Computed values

r2SCAN gives substitutional Ag on the In site (Ag_{In}) in ordered In0.125Al0.875N (Cm, No. 8) (chemically ordered alloy) a distance from the Ag atom to its nearest neighbour, N (charge +1) of 2.12 Å, a displacement of the Ag atom from the lattice site (charge +1) of 0.00 Å, a distance from the Ag atom to its nearest neighbour, N (charge 0) of 2.12 Å, a displacement of the Ag atom from the lattice site (charge 0) of 0.06 Å, a distance from the Ag atom to its nearest neighbour, N (charge -1) of 2.13 Å and a displacement of the Ag atom from the lattice site (charge -1) of 0.07 Å. DD-RSH-CAM gives Ag in an interstitial position (Ag_{i}) in α-Si3N4 (remark: this charge state isn't settled) a distance from the Ag atom to its nearest neighbour, N (charge +1) of 2.33 Å, a distance from the Ag atom to its nearest neighbour, N (charge 0) of 2.41 Å, a distance from the Ag atom to its nearest neighbour, N (charge -1) of 2.51 Å, a distance from the Ag atom to its nearest neighbour, N (charge -4) of 2.45 Å and a distance from the Ag atom to its nearest neighbour, N (charge -5) of 2.48 Å.